Calculated properties

AlVO₄ (aluminum vanadate) (F4̄3m), substitutional Ge impurity at the Al site, 1 in 8 by r²SCAN → total spin magnetic moment of the cell 1 Bohr magnetons, maximum spin magnetic moment on a single atom 0.198 Bohr magnetons
Mn₂V₂O₇ (manganese pyrovanadate) (P1̄), neutral vacant vanadium site, 66-atom cell by r²SCAN+rVV10 → total spin magnetic moment of the cell 55 Bohr magnetons, maximum spin magnetic moment on a single atom 4.187 Bohr magnetons
CoGa₂S₄ (cobalt thiogallate) (I4̄), substitutional In impurity at the Co site, 12.5% In by r²SCAN → total spin magnetic moment of the cell 20 Bohr magnetons, maximum spin magnetic moment on a single atom 2.370 Bohr magnetons
wurtz-kesterite Li₂CoSnS₄, substitutional Zn impurity at the Li site (site 2 of 2), 1 in 8 by r²SCAN+rVV10 → total spin magnetic moment of the cell 11 Bohr magnetons, maximum spin magnetic moment on a single atom 2.372 Bohr magnetons
SrSnP2O8 (P-3), neutral H interstitial, 36-atom cell by r²SCAN+D3(BJ)-ATM → total spin magnetic moment of the cell 1 Bohr magnetons, maximum spin magnetic moment on a single atom 0.255 Bohr magnetons
FrAg₂CuSe₂ (C2/m), substitutional Pb impurity at the Ag site, 1 in 8 by r²SCAN → total spin magnetic moment of the cell 1 Bohr magnetons, maximum spin magnetic moment on a single atom 0.273 Bohr magnetons
Cs2La2SSe3 (P3m1), As substituting for Se (site 2 of 3), 8.33% As by Hartree-Fock → total spin magnetic moment of the cell 1 Bohr magnetons, maximum spin magnetic moment on a single atom 0.395 Bohr magnetons
MgV₂O₄ (I4₁/amd), substitutional Ni impurity at the vanadium site, 1 in 8 by r²SCAN+rVV10 (remark: doubtful: the smearing may have much effect on the result) → total spin magnetic moment of the cell 0.473 Bohr magnetons
Ca₄OCl₆ (P6₃mc), substitutional F impurity at the O site, 1 in 4 by r²SCAN → total spin magnetic moment of the cell 0.902 Bohr magnetons, maximum spin magnetic moment on a single atom 0.087 Bohr magnetons
CuCNS (P6₃mc), substitutional Sc impurity at the Cu site, 1 in 8 by GGA-PBEsol → total spin magnetic moment of the cell 1.999 Bohr magnetons, maximum spin magnetic moment on a single atom 0.511 Bohr magnetons
Cd₂HgZn₂S₅ (Cm), neutral vacant Zn site (site 2 of 2), 30-atom cell by HISS (remark: doubtful) → total spin magnetic moment of the cell 2 Bohr magnetons, maximum spin magnetic moment on a single atom 0.494 Bohr magnetons
Ge₂As₂Te₅ (P3̄m1), substitutional Ir impurity at the Ge site, 1 in 8 by optB86b-vdW (remark: doubtful) → total spin magnetic moment of the cell 0.491 Bohr magnetons, maximum spin magnetic moment on a single atom 0.072 Bohr magnetons
TeO₃ (tellurium trioxide) (R3̄c), substitutional vanadium impurity at the Te site, 1 in 8 by r²SCAN+D3(BJ) → total spin magnetic moment of the cell 1 Bohr magnetons, maximum spin magnetic moment on a single atom 0.122 Bohr magnetons
LiZnCl₃, neutral vacant Li site in a sheet, 40-atom cell by r²SCAN+rVV10 → total spin magnetic moment of the cell 1 Bohr magnetons, maximum spin magnetic moment on a single atom 0.194 Bohr magnetons
beta-iron disilicide, substitutional Cl impurity at the Fe site (site 2 of 2), 1 in 16 by MVS → total spin magnetic moment of the cell 0.981 Bohr magnetons, maximum spin magnetic moment on a single atom 0.371 Bohr magnetons
In8N3As5 (Pmm2), neutral In vacancy (site 2 of 5), 32-atom cell by r²SCAN+D3(BJ) (remark: doubtful: the moment doesn't fit the electron count, so bands are partly filled on this k-mesh) → total spin magnetic moment of the cell 2.222 Bohr magnetons, maximum spin magnetic moment on a single atom 0.763 Bohr magnetons
hexagonal perovskite barium nickelate, substitutional Sb impurity at the Ni site, 1 in 12 by GGA-PBEsol → total spin magnetic moment of the cell 1 Bohr magnetons, maximum spin magnetic moment on a single atom 0.304 Bohr magnetons
ScIn₂AlN₄ (P3m1), neutral vacant Al site, 32-atom cell by r²SCAN → total spin magnetic moment of the cell 3 Bohr magnetons
pyrochlore-type lanthanum zirconate, substitutional Mn impurity at the Zr site, 1 in 8 by GGA-PBEsol → total spin magnetic moment of the cell 3 Bohr magnetons, maximum spin magnetic moment on a single atom 2.608 Bohr magnetons
KH (potassium hydride) (Fm3̄m), neutral K interstitial, 32-atom cell by r²SCAN (remark: doubtful) → total spin magnetic moment of the cell 0.210 Bohr magnetons, maximum spin magnetic moment on a single atom 0.002 Bohr magnetons
titanite-type CaGe₂O₅ (C2/c), substitutional vanadium impurity at the Ca site, 1 in 4 by vdW-DF2 → total spin magnetic moment of the cell 2.927 Bohr magnetons, maximum spin magnetic moment on a single atom 2.567 Bohr magnetons
MgMnPd₁₄ (P4/mmm), neutral vacant Pd site (site 4 of 5), 32-atom cell by GGA-PBEsol (remark: doubtful) → total spin magnetic moment of the cell 10.27 Bohr magnetons
scheelite-type barium molybdate, substitutional Gd impurity at the Mo site, 1 in 4 by GGA-PBEsol → total spin magnetic moment of the cell 4 Bohr magnetons, maximum spin magnetic moment on a single atom 6.505 Bohr magnetons
Sc₃In₂AlN₆ (P2/m), substitutional C impurity at the N site (next to 4 In and 2 Sc), 8.33% C by GGA-PBEsol (remark: doubtful) → total spin magnetic moment of the cell 0.461 Bohr magnetons, maximum spin magnetic moment on a single atom 0.194 Bohr magnetons